Calculated properties

bare TiN(100), reaction [CHO2]* + Mo(CO)6 → [CHO2]Mo(CO)5* + CO at a full inhibitor layer of HCOOH (bound by HCOOH → CHO2* + ½ H2; 5.6 per nm²), less one molecule per cell,, 1.78 nm² cell by r²SCAN+rVV10 (remark: not checked against measurements; from a constrained structure, not a true saddle) -> E_TS relative to the separated reactants 0.67 eV
amorphous HfO2 with 6.7 OH per nm², reaction O-H* + LaCp3 → O-La(C5H5)2* + CpH (LaCp3 = tris(cyclopentadienyl)lanthanum) at a full inhibitor layer of butanethiol (bound by BuSH + OH* → C4H9S* + H2O; 3.3 per nm²), less one molecule per cell,, 1.19 nm² cell by r²SCAN+rVV10 (remark: not checked against measurements; one patch of a glass that a learned potential made) -> E_TS relative to the separated reactants -0.68 eV, E_a from the adsorbed state 0.79 eV, ΔE_TS, inhibited minus uninhibited surface, each at its best site 0.46 eV, reaction energy before product desorption, relative to the separated reactants -1.00 eV, net reaction energy with reactants and products at infinite separation -0.16 eV
bare Cu(111) surface, reaction HfCp(NMe2)3 → Hf(C5H5)(NMe2)2* + NMe2* (HfCp(NMe2)3 = (cyclopentadienyl)tris(dimethylamido)hafnium) at a full inhibitor layer of octylphosphonic acid (bound by OctPO3H2 → PC8H18O3* + ½ H2; 5.4 per nm²), less one molecule per cell,, 1.48 nm² cell by optB88-vdW//r²SCAN+rVV10 (remark: not checked against measurements; a surface atom is drawn up, over an unknown barrier; from a constrained structure, not a true saddle; the inhibitors move aside, over an unknown barrier; the reference layer relaxed to a lower form) -> E_TS relative to the separated reactants 3.70 eV, E_a from the adsorbed state 4.52 eV, ΔE_TS, inhibited minus uninhibited surface, each at its best site 4.10 eV
bare W(110) surface, reaction MoOF4 → MoOF4* (between the inhibitors) at a full inhibitor layer of butanethiol (bound by BuSH → C4H9S* + ½ H2; 6.1 per nm²), less one molecule per cell,, 1.48 nm² cell by r²SCAN+rVV10 (remark: not checked against measurements; the reference layer relaxed to a lower form; the top may be a constrained point on the way into the layer) -> E_TS relative to the separated reactants -1.58 eV